Simulation summary

* CsLiHgCl4 (P2): HSEsol formation energy -1.51 eV per atom